Computed values

product complex of the gas-phase protolysis Ru(MeCp)2 + N2H4 → Ru(NH2NH)(MeCp) + MeCpH, singlet; MeCpH: 1-methylcyclopentadiene by ωB97X-D3(BJ) => H-C distance (bond that the reaction forms) 1.10 Å, H-C Mayer bond order (bond that the reaction forms) 0.93